First-principles data

- Al<sub>5</sub>Ga<sub>3</sub>Te<sub>4</sub>Se<sub>4</sub>, 2D sheet, +0.8% biaxial strain in its plane: PET-OMat-S (machine-learned potential) total energy per atom referenced to zero strain 1.008 meV/atom, mean normal membrane stress (tension positive) 0.581 N/m
- GeSb<sub>2</sub>Te<sub>4</sub>, 2D sheet, -2% biaxial strain in its plane: rSCAN total energy per atom referenced to zero strain 7.279 meV/atom, mean normal membrane stress (tension positive) -2.664 N/m
- Ga<sub>3</sub>Al<sub>2</sub>Sb<sub>3</sub>Bi<sub>2</sub> in R3m, +1% biaxial strain in the (0001) plane: PBEsol total energy per atom referenced to zero strain 1.779 meV/atom, average in-plane stress (tensile positive) 0.995 GPa
- Hg<sub>3</sub>Zn<sub>5</sub>S<sub>8</sub> in Pm, +3% uniaxial strain along [010], other dimensions held: LDA (remark: doubtful) total energy per atom referenced to zero strain 5.734 meV/atom
- Ge<sub>2</sub>SiN<sub>4</sub> in I-42d, +2% biaxial strain in the (001) plane, other dimensions held: PBEsol total energy per atom referenced to zero strain 12.20 meV/atom, average in-plane stress (tensile positive) 8.955 GPa
- Mg<sub>4</sub>ZnO<sub>5</sub> in I4/m, -2% biaxial strain in the (001) plane: PET-OMAD-S (machine-learned potential) total energy per atom referenced to zero strain 8.002 meV/atom, average in-plane stress (tensile positive) -7.104 GPa
- tetragonal SrTiO<sub>3</sub> in I4/mcm, +3% shear strain between [110] and [001]: PET-OMAD-S (machine-learned potential) total energy per atom referenced to zero strain 3.378 meV/atom, τ<sub>shear</sub> 3.119 GPa
- La<sub>2</sub>TiFeO<sub>6</sub> in R-3, +1% biaxial strain in the (0001) plane: SevenNet-l3i5 (machine-learned potential) total energy per atom referenced to zero strain 1.956 meV/atom, average in-plane stress (tensile positive) 2.472 GPa
- GaAlN<sub>2</sub> in P3m1, +1.5% uniaxial strain along [1-100]: PBEsol total energy per atom referenced to zero strain 2.267 meV/atom, σ (uniaxial, tension positive) 4.558 GPa
- 1T-HfSe<sub>2</sub> in P-3m1, +2.25% shear strain between [11-20] and [0001]: optB88-vdW total energy per atom referenced to zero strain 0.398 meV/atom, τ<sub>shear</sub> 0.223 GPa
- In<sub>2</sub>GaAlO<sub>6</sub> in P-6m2, +1.5% biaxial strain in the (11-20) plane: PBE total energy per atom referenced to zero strain 4.140 meV/atom, average in-plane stress (tensile positive) 4.032 GPa
- rhombohedral Sb in R-3m, -1% biaxial strain in the (10-10) plane: PET-OMat-S (machine-learned potential) total energy per atom referenced to zero strain 0.964 meV/atom, average in-plane stress (tensile positive) -0.493 GPa
- ScAl<sub>7</sub>N<sub>8</sub> in Cm, +4.5% shear strain between [100] and [001]: PET-OMat-S (machine-learned potential) total energy per atom referenced to zero strain 7.102 meV/atom, τ<sub>shear</sub> 4.584 GPa
- CsSnI<sub>2</sub>Br perovskite in P4/mmm, +1.5% uniaxial strain along [100]: PBEsol total energy per atom referenced to zero strain 1.246 meV/atom, σ (uniaxial, tension positive) 0.628 GPa
- Ge<sub>2</sub>Si<sub>3</sub> in C2/m, +1.2% biaxial strain in the (001) plane: PET-OMAD-S (machine-learned potential) total energy per atom referenced to zero strain 2.531 meV/atom, average in-plane stress (tensile positive) 1.592 GPa
- LiMnAs in P4/nmm, -1% uniaxial strain along [110]: PET-OMat-S (machine-learned potential) total energy per atom referenced to zero strain 0.692 meV/atom, σ (uniaxial, tension positive) -1.531 GPa
- Na<sub>2</sub>BaMgPNO<sub>8</sub> in P3, +3.6% uniaxial strain along [11-20], other dimensions held: PBE total energy per atom referenced to zero strain 5.743 meV/atom, σ (uniaxial, tension positive) 4.368 GPa
- Ga<sub>5</sub>AlP<sub>5</sub>As in Cm, -0.5% biaxial strain in the (001) plane: GFN1-xTB (tight binding) total energy per atom referenced to zero strain 0.392 meV/atom, average in-plane stress (tensile positive) -0.529 GPa
- Sn<sub>3</sub>Si<sub>7</sub> in I-4m2, +1.5% uniaxial strain along [001], other dimensions held: PET-OMAD-S (machine-learned potential) total energy per atom referenced to zero strain 1.588 meV/atom, σ (uniaxial, tension positive) 1.449 GPa
- Al<sub>2</sub>GaAs<sub>3</sub> in I-4m2, +3% biaxial strain in the (110) plane, other dimensions held: SevenNet-l3i5 (machine-learned potential) total energy per atom referenced to zero strain 17.80 meV/atom, average in-plane stress (tensile positive) 3.788 GPa
- AlN, -1.2% uniaxial strain along [0001]: PBE+D3(BJ) total energy per atom referenced to zero strain 1.422 meV/atom, σ (uniaxial, tension positive) -3.618 GPa
- SnWO<sub>5</sub> in Pm, -1.2% uniaxial strain along [001]: PBE total energy per atom referenced to zero strain 0.711 meV/atom, σ (uniaxial, tension positive) -1.034 GPa
- Ba<sub>2</sub>TiSnO<sub>6</sub> in Fm-3m, +0.8% biaxial strain in the (001) plane: PET-OMat-S (machine-learned potential) total energy per atom referenced to zero strain 1.450 meV/atom, average in-plane stress (tensile positive) 2.091 GPa
- BaSrCa<sub>2</sub>Sn<sub>2</sub> in Pmn2<sub>1</sub>, +5.4% shear strain between [001] and [100]: PET-OMAD-S (machine-learned potential) total energy per atom referenced to zero strain 7.533 meV/atom, τ<sub>shear</sub> 1.288 GPa
- LaAgO2 in P-6m2, -1.5% biaxial strain in the (0001) plane: PBEsol+D3 (remark: doubtful: it includes the strain energy of another functional's geometry) total energy per atom referenced to zero strain -8.339 meV/atom
- MgZnO<sub>2</sub> in P3m1, +1.6% biaxial strain in the (0001) plane, other dimensions held: PET-MAD-S 1.6 (machine-learned potential) total energy per atom referenced to zero strain 5.730 meV/atom, average in-plane stress (tensile positive) 4.746 GPa
- HfSnSe4 in P-3m1, -1.6% biaxial strain in the (0001) plane: PBE+D3(BJ) total energy per atom referenced to zero strain 5.692 meV/atom, average in-plane stress (tensile positive) -2.296 GPa
- SiC in P3m1, +3.38% shear strain between [0001] and [1-100]: MACE-MPA-0 (machine-learned potential) total energy per atom referenced to zero strain 5.141 meV/atom, τ<sub>shear</sub> 4.625 GPa
- Bi<sub>2</sub>Se<sub>3</sub>O<sub>10</sub> in C2/c, -3.6% biaxial strain in the (001) plane: PBE total energy per atom referenced to zero strain 8.474 meV/atom, average in-plane stress (tensile positive) -2.249 GPa
- wurtzite GaN in P63mc, +1% biaxial strain in the (0001) plane, other dimensions held: GFN1-xTB (tight binding) total energy per atom referenced to zero strain 1.913 meV/atom, average in-plane stress (tensile positive) 2.284 GPa
- CuGaO<sub>2</sub> in R3m, +3% biaxial strain in the (0001) plane: MACE-MPA-0 (machine-learned potential) total energy per atom referenced to zero strain 17.46 meV/atom, average in-plane stress (tensile positive) 7.409 GPa
- NbCrN2 in P4/mmm, +1.5% uniaxial strain along [100]: PBEsol (remark: doubtful) total energy per atom referenced to zero strain 2.596 meV/atom